Calculated properties

Fe1 Mn1 O3 (Cc, no. 9) by r²SCAN with spin-orbit coupling in second variation (remark: hardly tested for such a crystal) => r2SCAN m_orb at the site with the largest local moment 0.016 μ_B
B5 N3 O3 (Pmmn, no. 59) by r²SCAN => shear modulus G 63 GPa, modulus of elasticity 155 GPa
Ce1 Co1 N1 P1 (P4/nmm, no. 129) by r²SCAN+rVV10 => formation energy per atom -1.32 eV atom⁻¹
Au1 Cl6 Cs2 Fe1 (I4/mmm, no. 139) by r²SCAN+U+rVV10 => net magnetization 0.00 μ_B/atom
K3Mn5Al2Ge2O18 (C2/m) by r²SCAN+rVV10 => ρ_calc 4.25 g/cm³, energy above the lowest-energy combination of other phases 31 meV atom⁻¹, cohesion energy 5.19 eV atom⁻¹
CuIn2GeO6 (Pnma) by r²SCAN+rVV10 => net magnetization 0.00 μ_B/atom
B6 C8 Mg3 (P63, no. 173) by HSE06 => calculated Eg^dir 1.81 eV
La2 Mo1 O6 (110) surface (P-1, no. 2) by r²SCAN (remark: perhaps lowered by a distortion) => E_surf 0.42 J/m2
Ni2 Pt3 (I4/mmm, no. 139), double counting: fixed, bands: pbesol, kelvin: 600 by PBEsol+DMFT at 600 K with a fixed double counting, paramagnetic => gap in the paramagnetic DMFT spectral function 0.0 eV, ratio of the DMFT effective mass to the band mass 1.48, electronic specific heat coefficient γ per formula unit from dynamical mean-field theory 33.4 mJ/(mol K²), max. long-lived local moment mz (DMFT, PM phase) 0.35 μ_B, largest DMFT instantaneous on-site magnetic moment (z component) 1.07 μ_B
Na1 Ni3 O12 Te2 (P-3, no. 147) by r²SCAN => ρ_calc 5.38 g/cm³, energy above the lowest-energy combination of other phases 58 meV atom⁻¹, cohesion energy 4.03 eV atom⁻¹, Fermi-level density of states 0.37 per eV per atom
Bi2 La1 Na3 Se6 (C2/m, no. 12) by HSE06 => calculated Eg^dir 2.78 eV
C1 Nb8 (P21/m, no. 11) by r²SCAN => formation energy per atom -0.17 eV atom⁻¹